Computed values

clean In₀.₅Ga₀.₅As(110) surface, etch step *InCl2 + Cl2(g) → *InCl2-Cl + Cl (on 1 As and 1 In) (Cl2 splitting its Cl-Cl bond; once the site has reacted with 2 Cl2), cell area 1.46 nm² by r2SCAN+rVV10 (remark: a surface atom is also pulled from its site; the alloy is an ordered stand-in; the reacting atom has left the lattice) => zero-point energy correction to the reaction energy, from separated reactants to product 0.01 eV